Calculated properties

| Compound | System | Method | Remark | ΔH_sol (elemental solute reference) [eV] | E_sol at the solubility limit [eV] | Volume difference relative to the pure host [Å³ per solute atom] | Strongest solute–vacancy binding energy among neighboring sites [eV] |
|---|---|---|---|---|---|---|---|
| Cu | dilute limit of Si doping | DFT-r2SCAN | it replaces Cu | -0.22 | 0.18 | 0.4 | 0.13 |